Compound & Space group & Case & Method & Remark & Result \\
\hline
monoclinic SrEuO₂ & P2/m, monoclinic & [001] axis strained uniaxially by +1.2% & HSEsol & - & magnetic moment per atom 1.75 μB/atom \\
orthorhombic TiHfMgO₅ & Amm2, orthorhombic & [001] axis strained uniaxially by -2.4% & PBEsol & - & theoretical VBM–CBM gap 3.10 eV \\
NaAlSi & P4/nmm & - & WC & - & near-Fermi-level density of states (DOS, window half-width ≈ 0.2 eV) 0.154 states/eV per atom \\
orthorhombic Al₆WTi & Cmmm, orthorhombic & - & EAM (force field) & doubtful: it relaxed to a cell whose proportions differ from the given one's by over 8%; without LO-TO splitting & highest Γ-point phonon frequency 302 cm⁻¹ \\
monoclinic Ta₅W₃ & P2/m, monoclinic & - & PW91 & - & near-Fermi-level density of states (DOS, window half-width ≈ 0.2 eV) 0.788 states/eV per atom \\
monoclinic SnSi₃C₂Ge₂ & Cm, monoclinic & - & LDA & - & near-Fermi-level density of states (DOS, window half-width ≈ 0.2 eV) 0.239 states/eV per atom \\
NaNdS2 & R-3m & +0.5% biaxial strain in the (0001) plane & PET-OMat-S+D3(BJ) (machine-learned potential) & - & volume 23.7 A^3/atom \\
tetragonal W₄VSi₁₀ & I4/mmm, tetragonal & P = 4 GPa & PET-OMat-S (machine-learned potential) & - & volume 13.3 A^3/atom \\